{"formula": "a 2-atom Pt cluster on Ir(111)", "case": "lowest form found, unreacted with the surface", "xc": "RPBE", "remark": "the same calculation in r2SCAN+rVV10 missed its lab check", "binding energy per atom against isolated adatoms (positive if bound) [eV]": 0.10, "energy to detach one atom as an isolated adatom [eV]": 0.20, "energy per atom relative to the bulk metal [eV]": 0.51, "binding energy per atom against free atoms (positive if bound) [eV]": 4.32}
{"formula": "2-atom silver cluster on an unsupported MoS2 monolayer with one out of 16 upper-layer S atoms missing", "case": "lowest form found, unreacted with the surface", "xc": "HSE06+D3(BJ)//r²SCAN+rVV10", "remark": "the same calculation in r2SCAN+rVV10 missed its lab check; each separated part has a vacancy of its own; a much lower form may have been missed; the flat form isn't level", "binding energy per atom against isolated adatoms (positive if bound) [eV]": -0.85, "energy to detach one atom as an isolated adatom [eV]": -1.69}
{"formula": "5-atom Mo cluster on CH3-covered Si(111) with full coverage of one CH3 on each top-layer Si atom", "case": "lowest form found, unreacted with the surface", "xc": "rev-vdW-DF2", "remark": "the same calculation in r2SCAN+rVV10 missed its lab check; an atom lies within the surface; includes the cost of raising sunken adatoms to the surface; rests on an intact structure that is metastable against reacting with the surface", "binding energy per atom against isolated adatoms (positive if bound) [eV]": 0.91}
{"formula": "Mn cluster with 5 atoms on Ru(0001)", "case": "lowest form found, unreacted with the surface", "xc": "r²SCAN+rVV10", "remark": "this method missed its lab check; the program warned about an electronic state", "binding energy per atom against isolated adatoms (positive if bound) [eV]": 0.10, "energy to detach one atom as an isolated adatom [eV]": 0.24, "binding energy per atom against free atoms (positive if bound) [eV]": 3.74, "energy to split into adsorbed clusters of 3 and 2 atoms [eV]": 0.28}
{"formula": "Ni_2 cluster on bare TaN(100) with a distorted cubic structure of the substrate", "case": "lowest form found, unreacted with the surface", "xc": "RPBE", "remark": "the same calculation in r2SCAN+rVV10 missed its lab check; a soft, vacancy-free slab, unlike the real crystal", "binding energy per atom against isolated adatoms (positive if bound) [eV]": 0.31, "energy to detach one atom as an isolated adatom [eV]": 0.63, "energy per atom relative to the bulk metal [eV]": 1.09, "binding energy per atom against free atoms (positive if bound) [eV]": 3.05}
{"formula": "supported W_3 cluster on SiC(0001) (4H polytype, one terminal H on every top Si site)", "case": "lowest form found, including any reaction with the surface", "xc": "DFT (PBEsol)", "remark": "the same calculation in r2SCAN+rVV10 missed its lab check; it reacts with the surface, and a lower structure may well be missing", "binding energy per atom against isolated adatoms (positive if bound) [eV]": 2.00, "energy per atom relative to the bulk metal [eV]": 3.24, "binding energy per atom against free atoms (positive if bound) [eV]": 5.90}
{"formula": "3-atom Ti cluster on bare W-terminated WC(0001)", "case": "lowest form found, unreacted with the surface", "xc": "r²SCAN+rVV10", "remark": "this method missed its lab check", "binding energy per atom against isolated adatoms (positive if bound) [eV]": 0.06, "energy to detach one atom as an isolated adatom [eV]": 0.20, "energy per atom relative to the bulk metal [eV]": 0.12, "binding energy per atom against free atoms (positive if bound) [eV]": 4.75}
{"formula": "a 4-atom Co cluster on Co(0001)", "case": "lowest form found, unreacted with the surface", "xc": "r²SCAN+rVV10", "remark": "this method missed its lab check", "binding energy per atom against isolated adatoms (positive if bound) [eV]": 0.26, "energy to detach one atom as an isolated adatom [eV]": 0.39, "binding energy per atom against free atoms (positive if bound) [eV]": 4.21, "energy to split into adsorbed clusters of 2 and 2 atoms [eV]": 0.76}